DFT results

Calculations on Y2CSe (space group R-3m) with r2SCAN meta-GGA yield a K$_0$ of 103 GPa. With r2SCAN meta-GGA, we obtain for La3IrGa3Ge2 (space group P-62m) a K$_0$ of 79 GPa. Calculations on intermetallic Y$_5$Rh$_4$Ga (space group P4/mmm, tetragonal) with r2SCAN meta-GGA yield a K$_0$ of 103 GPa. With r2SCAN meta-GGA, we obtain for intermetallic HfZr$_5$Ru$_6$ (space group Immm, orthorhombic) a K$_0$ of 194 GPa. Calculations on GeNTe (space group C2/m, monoclinic) with r2SCAN+rVV10 yield a K$_0$ of 17 GPa. With r2SCAN+rVV10, we obtain for thallium zirconium sulfide (Tl$_2$ZrS$_3$) (space group P2$_1$/m, monoclinic) a K$_0$ of 38 GPa. With r2SCAN meta-GGA, we obtain for vanadium manganese boride (VMnB$_3$) (space group Cmcm, orthorhombic) a K$_0$ of 264 GPa. Calculations on CaGa$_2$(SeO$_3$)$_4$ (space group P-1, triclinic) with r2SCAN meta-GGA yield a K$_0$ of 64 GPa. Calculations on lead osmium oxide (Pb$_4$Os$_6$O$_{19}$) (space group I23, cubic) with r2SCAN meta-GGA yield a K$_0$ of 133 GPa. With r2SCAN+rVV10, we obtain for SnAsTe$_3$ (space group P2$_1$/m, monoclinic) a K$_0$ of 29 GPa. Calculations on yttrium silver selenide (YAgSe$_2$) (space group P3m1, trigonal) with r2SCAN+rVV10 yield a K$_0$ of 60 GPa. Calculations on Co4NiAl5 (space group P4/mmm) with r2SCAN meta-GGA yield a K$_0$ of 179 GPa. With r2SCAN meta-GGA, we obtain for intermetallic Ti$_2$PdCu (space group P4/mmm, tetragonal) a K$_0$ of 146 GPa. With r2SCAN meta-GGA, we obtain for manganese iron germanide (MnFe$_2$Ge$_2$) (space group Pmma, orthorhombic) a K$_0$ of 111 GPa. With r2SCAN meta-GGA, we obtain for Ni2CoSb (space group P4/mmm) a K$_0$ of 179 GPa. With r2SCAN meta-GGA, we obtain for Ca3Ga4Ge2 (space group C2/m) a K$_0$ of 55 GPa. With r2SCAN+rVV10, we obtain for In$_2$Te$_2$S (space group Imm2, orthorhombic) a K$_0$ of 25 GPa. Calculations on ErVB4 (space group Pbam) with r2SCAN meta-GGA yield a K$_0$ of 221 GPa. With r2SCAN+U, we obtain for ZnNiCr4O8 (space group Cm) a K$_0$ of 198 GPa. When GaSb (F-43m) is measured, the bulk modulus is 56 GPa (polycrystal, 298 K). Calculations on gallium antimonide (GaSb) (space group R-3m, rhombohedral) with r2SCAN+rVV10 yield a K$_0$ of 54 GPa. With r2SCAN meta-GGA, we obtain for stoiberite (Cu$_5$V$_2$O$_{10}$) a K$_0$ of 59 GPa. Calculations on intermetallic CaIrPdGa$_2$ (space group P4/nmm, tetragonal) with r2SCAN meta-GGA yield a K$_0$ of 115 GPa. Calculations on Zr2CoNi6 (space group C2/m) with r2SCAN meta-GGA yield a K$_0$ of 189 GPa. With r2SCAN meta-GGA, we obtain for Sc2SbSe (space group Pmmn) a K$_0$ of 75 GPa.